Calculated properties

When ZnSiP2 (I-42d) is measured, the band gap is 2.13 eV (77 K, pseudodirect or indirect, weak, E perpendicular to c, possibly defect-related, absorption). With HSE06@PBE, we obtain for chalcopyrite-type zinc silicon phosphide a computed bandgap of 2.01 eV.
Experiment gives bulk Ta2Si (I4/mcm) a band gap of 0 eV (metallic, no gap). Calculations on ditantalum silicide(1 0 1) [I4/mcm, no. 140] (9.7 Å thin film) with PW91 yield a computed bandgap of 0.00 eV.
Calculations on indium disilicate [C2/m, no. 12] with PBE yield a computed bandgap of 2.97 eV.
Calculations on a (001)-oriented film of yttrium monosulfide (~11 Å thick, outermost Y replaced by Gd) with HSE06 yield a computed bandgap of 0.00 eV.
With PBE, we obtain for β-germanium nitride(0001) (4.6 Å thin film) a computed bandgap of 0.47 eV.
Calculations on NiPdSi<sub>2</sub>(1 0 0) [Pmn2<sub>1</sub>, no. 31] (5.1 Å thin film) with LDA yield a computed bandgap of 0.00 eV.
Calculations on ordered AlP<sub>0.75</sub>As<sub>0.25</sub>(0 1 0) [Cm, no. 8] (3.9 Å thin film) with HSE06 yield a computed bandgap of 2.90 eV.
With PBEsol, we obtain for iron palladium(11-20) [R-3m, no. 166] (5.3 Å thin film) a computed bandgap of 0.00 eV.
With r²SCAN, we obtain for SnNa<sub>4</sub>O<sub>3</sub> [Cc, no. 9] a computed bandgap of 2.12 eV.
Calculations on a 2D sheet of ordered HfS<sub>0.75</sub>Se<sub>1.25</sub> [Cm, no. 8] (1-layer) with HSE06@PBE yield a computed bandgap of 1.47 eV.
Calculations on NbHfNO<sub>3</sub>(1 0 0) [P2<sub>1</sub>, no. 4] (9.9 Å thin film) with PBE0@PBE yield a computed bandgap of 4.80 eV.
In experiments on bulk GaAs (cubic, F-43m), the band gap is 1.4 eV (298 K). With HSE06@PBE, we obtain for gallium arsenide(1 1 0) (10.2 Å thin film) a computed bandgap of 1.37 eV.